First-principles data

At the HSE06 (relaxed in HSE06) level, nitrogen substituting for oxygen in amorphous InGaZnO<sub>4</sub> (O position, pre-defect bond distances (Å): 1.90 (Ga), 2.13 (Zn), 2.18 (In), 2.25 (In)) (remark: a learned potential made the glass; not checked against measurements, and a related check on crystals missed; the RPA puts such levels lower in energy; one site in one model) shows a (+1/−1) thermodynamic transition level below the conduction band edge of 1.00 eV. According to DD-PBE0, a peroxy linkage formed by self-trapped holes (charge state +2) in an amorphous oxide of In and Zn in the atomic ratio 1:3 (in a few-Å radius around a VBM O site, initial first shell: 4 Zn at 1.91, 1.93, 1.97, 2.18 Å) (remark: a learned potential made the glass; not checked against measurements, and a related check on crystals missed; one site in one model) has a (+2/0) thermodynamic transition level below the conduction band edge of 1.45 eV and a (+2/0) thermodynamic transition level above the valence band edge of 1.33 eV. According to HSE06, oxygen vacancy (V_O) in amorphous indium gallium zinc oxide with In:Ga:Zn = 1:1:4 (independent structural model 5 with 156 atoms) (remark: a learned potential made the glass; not checked against measurements; the RPA puts such levels lower in energy; corrected for the glass's own relaxation) has a CTL (+2/0) depth from the CBM, most stable site at each charge of -0.11 eV. At the r2SCAN level, the N_O defect in a-In-Ga-O (In/Ga = 2/1) (at the oxygen site bound to gallium at 1.92 and 1.93 Å and to indium at 2.12 and 2.17 Å prior to defect formation) (remark: a learned potential made the glass; not checked against measurements, and a related check on crystals missed; the RPA puts such levels lower in energy; one site in one model) shows a (+1/−1) thermodynamic transition level below the conduction band edge of 0.87 eV.